Within HSE06 on r2SCAN geometries, an O atom (bonded to 2 In and 1 Ga; 3.50 Å from the defect) at interstitial H (charge -1; as a hydroxyl; nearest metals Ga at 2.3 Å, In at 2.6 Å, In at 2.7 Å, Ga at 2.7 Å and Ga at 2.7 Å) in amorphous InGaO_x (In/Ga = 1/1) (remark: such values missed their lab check; a learned potential made the glass; metals trap two of the electrons, and in HSE06 such forms are almost never as stable as charge +1; includes a lasting rearrangement of the glass) is found to have an electric quadrupole coupling constant C_Q of the O-17 nucleus of 5.15 MHz.

An O atom (neighbours Zn at 2.05 Å (which has 4 O), In at 2.07 Å (5 O), In at 2.15 Å (5 O), In at 2.39 Å (5 O); 3.62 Å from the defect) at an O vacancy holding one H (charge -1; as H on metal; the missing O was bonded to 2 In and 2 Zn; nearest metals Zn at 1.9 Å, In at 1.9 Å, Zn at 2.1 Å, In at 2.4 Å and Zn at 2.7 Å) in amorphous InZnO_x (In/Zn = 1/3) was studied in r2SCAN (remark: such values missed their lab check; a learned potential made the glass; it may ionize in a larger cell; metals trap two of the electrons, and in HSE06 such forms are almost never as stable as charge +1), where its electric quadrupole coupling constant C_Q of the O-17 nucleus equals 3.23 MHz and its quadrupolar asymmetry equals 0.48.